Calculated properties

Formula	Case	Functional	Remark	Result
CFO(ads) → CF(ads) + O(ads) on the Mo(110) surface	-	optB88-vdW//rev-vdW-DF2	not checked against measurements	surface reaction energy ΔE, each adsorbate in its own cell -1.59 eV
AlH3Cl(ads) → AlH2Cl(ads) + H(ads) on the Ru(0001) surface	-	RPBE//rev-vdW-DF2	this method puts whole depositions too far uphill	surface reaction energy ΔE, each adsorbate in its own cell 0.01 eV
α-cristobalite SiO2(101) with 4.9 single silanols per nm²	reaction O-H* + SiMe3Cl → O-SiMe2Cl* + CH4 (first ligand exchange), 1.63 nm² cell	HSE06-D3(BJ)//r2SCAN+rVV10	not checked against measurements; other bonds change too	overall reaction energy, from separated reactants to separated products -1.54 eV; reaction energy ΔE, separated reactants → adsorbed products (before desorption) -1.67 eV; ΔE_des of the gaseous product 0.13 eV